DFT results

Compound & Case & Functional & Remark & Solution energy per In from bixbyite-type (C-type) In$_2$O$_3$, precipitating monoclinic ZrO$_2$ [eV per In] & Doping-induced change in the vacuum level difference (dopant-side surface minus opposite surface) [eV] \\
\hline
M-phase (P21/c) ZrO$_2$ ($\bar{1}$11) film with 6 layers of metal ions and vacuum on both sides & clean surfaces, 2 In substituting for Zr and 1 O vacancy per 44 Å² cell, dopants in the subsurface (second) cation layer & r2SCAN on r2SCAN+rVV10 geometries & not checked against measurements; includes a move of the O vacancy to the surface & 0.727 & -0.72 \\